{"compound": "2H delafossite CuAlO2", "method": "PBEsol", "theoretical Eg^dir [eV]": 2.533}